compound  case  theory  remark  E<sub>CBM</sub> - E(1+/1−) [eV]
fluorine incorporated in place of oxygen in a low-density amorphous InGaZnO<sub>4</sub> network (mass density 4.75 g/cm³)  O site, original bond lengths 1.82 Å (Ga), 2.06 Å (In), 2.11 Å (In)  HISS  a learned potential made the glass; not checked against measurements; one site in one model; the ion has left its site, so it's more like an interstitial near a neutral vacancy  -0.42